DFT results

SrCaAuN (Cmcm, No. 63), (110)-oriented surface, 10.8 Å thick layer
functional: HSE06
electron affinity χ: 2.18 eV

YScN2 (I41/amd), (110) surface, 13.3 Å film
functional: LDA
electron affinity χ: 2.95 eV

Cs2PdTeO6 (P-3m1, No. 164), (11-20)-oriented surface, 9.6 Å thick layer
functional: vdW-DF2
electron affinity χ: 4.63 eV

AuAsO4 (I-4, No. 82), (100)-oriented surface, 15.1 Å thick layer
functional: HSE06
electron affinity χ: 5.70 eV

Cs2KRhCl6 (Fm-3m), (110) surface, 11.2 Å film
functional: HSE06
electron affinity χ: 3.60 eV

La2PbI2 (P-3m1), sheet, 2 layers
functional: optB86b-vdW
electron affinity χ: 4.24 eV

LiGaO2 (I-42d), (110) surface, 7.9 Å film
functional: HSE06
electron affinity χ: 2.94 eV

Cd2SPo (I-42d, No. 122), (110)-oriented surface, 4.4 Å thick layer
functional: r2SCAN
electron affinity χ: 3.45 eV

YScCu2O4 (P-3m1, No. 164), (11-20)-oriented surface, 8.4 Å thick layer
functional: LDA
electron affinity χ: 2.27 eV

BaCaPb (P4/nmm, No. 129), (100)-oriented surface, 10.5 Å thick layer
functional: r2SCAN+rVV10
electron affinity χ: 2.48 eV

YZnAsO (R-3m), (11-20) surface, 3.9 Å film
functional: r2SCAN+D3(BJ)-ATM
electron affinity χ: 2.94 eV

HgZnSSe (Pm, No. 6), (010)-oriented surface, 18.1 Å thick layer
functional: vdW-DF2
electron affinity χ: 5.16 eV

PtTeSe4 (C2/m, No. 12), two-dimensional crystal, 3L
functional: EV93
electron affinity χ: 4.57 eV

SrGa2Si2 (P-3m1, No. 164), (11-20)-oriented surface, 4.2 Å thick layer
functional: HSE06
electron affinity χ: 3.19 eV

LiAlTe2 (I-42d), (110) surface, 20.2 Å film
functional: r2SCAN
electron affinity χ: 3.39 eV

SnGe4Se2Te3 (R3m), (11-20) surface, 8.3 Å film
functional: r2SCAN
electron affinity χ: 4.06 eV

Pb2SeTe (I41/amd), (100) surface, 6.3 Å film
functional: HISS+SOC
electron affinity χ: 3.47 eV

Ba2CdAsBi (Cmc21), (110) surface, 18.3 Å film
functional: LDA
electron affinity χ: 1.96 eV

HfZrS2Se2 (C2/m, No. 12), two-dimensional crystal, 5L
functional: HSE06+D3(BJ)
electron affinity χ: 5.06 eV

Hg2Zn3S4Se (Cm, No. 8), (010)-oriented surface, 5.9 Å thick layer
functional: vdW-DF-cx
electron affinity χ: 3.72 eV

YAlCO (R-3m, No. 166), (11-20)-oriented surface, 3.4 Å thick layer
functional: r2SCAN+D3(BJ)-ATM
electron affinity χ: 1.96 eV

Nb2W2O11 (R-3m, No. 166), two-dimensional crystal, layer number N = 1
functional: LDA
electron affinity χ: 6.86 eV

AsSBr (P2_1/m, No. 11), two-dimensional crystal, 2L
functional: TASK
electron affinity χ: 4.38 eV

Li2HOCl (P4mm, No. 99), two-dimensional crystal, layer number N = 1
functional: LDA
remark: doubtful
electron affinity χ: 5.18 eV